Relaxed structures from a DFT study of the reaction I* + H* → HI(g) (recombinative desorption) at two neighbouring top atoms (Ge-I and Ge-H) on otherwise H-covered Si(111)

They can include metastable forms and reference structures, such as a clean host or a free molecule. Learned potentials proposed many of the starting structures, and made any amorphous part.

A slab (Ge2H17ISi70), relaxed in r2SCAN+rVV10 with the first 27 atoms held:
90
Lattice="11.5311 0 0 -5.7655 9.9862 0 0 0 27.5" pbc="T T F"
H 0 0 6
H 3.844 0 6
H 7.687 0 6
H -1.922 3.329 6
H 1.922 3.329 6
H 5.765 3.329 6
H -3.844 6.657 6
H 0 6.657 6
H 3.844 6.657 6
Si 0 0 7.49
Si 3.844 0 7.49
Si 7.687 0 7.49
Si -1.922 3.329 7.49
Si 1.922 3.329 7.49
Si 5.765 3.329 7.49
Si -3.844 6.657 7.49
Si 0 6.657 7.49
Si 3.844 6.657 7.49
Si 0 2.219 8.275
Si 3.844 2.219 8.275
Si 7.687 2.219 8.275
Si -1.922 5.548 8.275
Si 1.922 5.548 8.275
Si 5.766 5.548 8.275
Si -3.844 8.877 8.275
Si 0 8.877 8.275
Si 3.844 8.877 8.275
Si -0.001 2.219 10.624
Si 3.845 2.219 10.625
Si 7.688 2.22 10.625
Si -1.923 5.548 10.625
Si 1.923 5.549 10.625
Si 5.766 5.548 10.623
Si -3.844 8.878 10.621
Si 0 8.878 10.625
Si 3.844 8.877 10.624
Si 1.923 1.108 11.407
Si 5.767 1.11 11.412
Si 9.61 1.111 11.413
Si 0 4.438 11.413
Si 3.845 4.438 11.411
Si 7.688 4.438 11.41
Si -1.922 7.768 11.405
Si 1.922 7.769 11.413
Si 5.767 7.767 11.404
Si 1.924 1.107 13.759
Si 5.767 1.11 13.765
Si 9.608 1.11 13.768
Si -0.001 4.437 13.769
Si 3.847 4.439 13.763
Si 7.686 4.439 13.763
Si -1.926 7.772 13.755
Si 1.922 7.77 13.767
Si 5.772 7.772 13.754
Si 0.002 0 14.55
Si 1.924 3.324 14.543
Si -3.843 6.658 14.549
Si -0.006 6.661 14.542
Si 3.852 6.661 14.541
Si 3.845 0.001 14.551
Si 7.689 0.002 14.557
Si -1.923 3.33 14.555
Si 5.767 3.329 14.555
Si 3.844 0.002 16.902
Si 7.689 0 16.911
Si 1.945 3.29 16.892
Si 5.766 3.331 16.908
Si 9.589 3.344 16.904
Si -3.843 6.66 16.902
Si -0.046 6.684 16.894
Si 3.892 6.685 16.893
Si 5.769 9.964 16.9
Ge 1.927 5.555 17.595
Ge -0.007 2.213 17.7
Si 3.859 2.212 17.681
Si 7.684 2.221 17.673
Si 5.779 5.547 17.678
Si -1.934 5.552 17.678
Si -3.839 8.873 17.67
Si -0.003 8.887 17.679
Si 3.848 8.884 17.679
H 0.007 2.208 19.236
H 3.847 2.208 19.175
H 7.686 2.226 19.168
H -1.935 5.561 19.173
H 5.78 5.557 19.172
H -3.842 8.872 19.165
H -0.013 8.882 19.173
H 3.862 8.877 19.173
I 1.928 5.559 20.158
